Task: estimate the r2SCAN+U+rVV10 result for hexagonal CoO [P63/mmc, No. 194].
Answer: net moment 0.00 μB/atom

Q: What does r2SCAN give for tetragonal AcMn2Ge2 [I4/mmm, No. 139]?
A: The net moment is 0.00 μB/atom.

Task: estimate the r2SCAN+U result for monoclinic NiF3 [P2/m, No. 10].
Answer: net moment 0.25 μB/atom

Task: estimate the r2SCAN result for rhombohedral Na3AgS2 [R-3c, No. 167].
Answer: net moment 0.00 μB/atom